formula	case	method	Bader charge of the reacting Hf atom at the transition state [e]	Bader charge of the reacting O atom at the transition state [e]	Bader charge of the reacting S atom at the transition state [e]	Bader charge of the reacting F atom at the transition state [e]
clean m-HfO2(-111)	ligand transfer O* + SOF2 → O-SOF* + F*, which hands F to a top Hf atom (originally bonded to 6 O), 1.31 nm² cell	r2SCAN+rVV10	2.76	-1.24	2.35	-0.65